DFT results

ordered PbS0.2Se0.8 (space group R-3m, No. 166) by PET-OMat-S (machine-learned potential) (remark: without LO-TO splitting) => highest zone-center phonon frequency 196 cm-1
ZnMn2O4 (zinc manganese oxide) (space group Imma, No. 74) by PBE => longest distance from O to its first shell of neighbours 2.204 Å
CoFe2O4 (cobalt ferrite) (space group Fd-3m, No. 227), -3% (001) biaxial strain by PBE+U => largest spin moment on one atom 4.331 μB
NiCo3Fe (space group R3m, No. 160) by r2SCAN+rVV10 => calculated band gap 0.00 eV
Zn2RbAsS (space group I-4m2, No. 119) by PBE => formation energy -0.51 eV/atom
EuCu8Si4 (space group I4/m) by PBE+U => largest spin moment on one atom 6.730 μB
Mo5B6 (space group Cmmm, No. 65), -1.5% (001) biaxial strain by PBEsol => volume 9.6 Å³/atom
ZrWTa4C6 (space group P3m1, No. 156) by r2SCAN+rVV10 => density of states within about 0.4 eV of the Fermi level 0.302 states/eV per atom